We ran GGA-PBEsol on Ti3Fe5 [Im-3m] (-2% biaxial strain in the (001) plane) (remark: doubtful) and found that its strain energy is 12.72 meV atom⁻¹.
When ordered Al₀.₅In₀.₅GaZnO₄ [Pm] (-1.5% uniaxial strain along [100], other dimensions held) is calculated with PET-OMat-S (machine-learned potential), the strain energy is 2.169 meV atom⁻¹ and the uniaxial normal stress (compression negative) is -4.119 GPa.
When ordered PbZr₀.₅Ti₀.₅O₃ [P4mm] (+2.4% biaxial strain in the (001) plane) is calculated with DFT-LDA, the strain energy is 10.02 meV atom⁻¹ and the average in-plane normal stress (+ tensile, − compressive) is 5.285 GPa.
We ran PBE+D3 on LiAgClBr [P4/mmm] (+1.2% biaxial strain in the (100) plane) and found that its strain energy is 1.104 meV atom⁻¹ and its average in-plane normal stress (+ tensile, − compressive) is 0.688 GPa.
We ran EAM (force field) on NiAg₂Cu₄ [I4mm] (-4.5% biaxial strain in the (001) plane) and found that its strain energy is 11.59 meV atom⁻¹ and its average in-plane normal stress (+ tensile, − compressive) is -3.664 GPa.
We ran PET-OMat-S (machine-learned potential) on MnFe₂Ni₃ [P4/mmm] (+1.6% biaxial strain in the (001) plane, other dimensions held) and found that its strain energy is 4.394 meV atom⁻¹ and its average in-plane normal stress (+ tensile, − compressive) is 3.405 GPa.
When CdMnTe2 [R3m] (-2.25% uniaxial strain along [11-20]) is calculated with SevenNet-0+D3(BJ) (machine-learned potential) (remark: not the ground state), the strain energy is 0.935 meV atom⁻¹ and the uniaxial normal stress (compression negative) is -0.464 GPa.
When a nanosheet of BiSbSe₂Te (+0.75% biaxial strain in its plane) is calculated with GGA-PBEsol, the strain energy is 0.811 meV atom⁻¹ and the mean normal membrane stress (tension positive) is 0.603 N/m.